Computed values

Calculations on NbMo5 (space group Cmmm, #65) (+1% (001) biaxial strain) with DFT-PBEsol yield a mean atomic volume of 15.8 A^3/atom.

With DFT-PBE, we obtain for Pd an elastic tensor component C44 of 63.22 GPa. As measured, Pd (Fm-3m) has a C44 of 71.7 GPa (single crystal).

Calculations on Ca3Cu3SbPAs (space group P-6, #174) with DFT-PBEsol yield an E_form of -0.68 eV/atom.

Calculations on beta-CuCl (+1.6% [1-100] uniaxial strain, lateral dimensions fixed) with PET-OMAD-S+D3(BJ) (machine-learned potential) yield an E_strain of 0.947 meV per atom and a uniaxial normal stress (compression negative) of 1.127 GPa.